First-principles data

crystal; space group; system; functional; remark; result
Mg2Cd2TeSe3; C2; -; DFT (PBEsol); -; "hole conductivity effective mass (directional harmonic mean) 0.325 m_0; G_H 14.35 GPa; VRH-averaged elastic modulus E 39.02 GPa; highest zone-center phonon frequency of the computed cell 282.5 cm⁻¹; mixing enthalpy with respect to I-42d MgCdSe2 and I-42d MgCdTe2 7.935 meV per atom; polycrystalline Poisson's ratio ν (Hill average) 0.359"
tetragonal Mg2Y3In intermetallic; P4/mmm, #123; (110) surface plane, 5.3 Å film; r²SCAN+D3(BJ)-ATM; -; electronic density of states near the Fermi level (within about 0.2 eV) 1.414 states/eV per atom
(11-20) trigonal Ga2Al2P3As surface; P3m1, #156; 5.8 Å film; HISS+SOC; -; calculated lowest direct band-gap energy E_dir 2.112 eV
hexagonal Zn2In3 intermetallic; P63/mmc, #194; substitutional aluminum impurity at the indium site (10-fold site), 1 in 18; DFT-LDA; doubtful: it includes the strain energy of another functional's geometry; substitutional energy 0.18 eV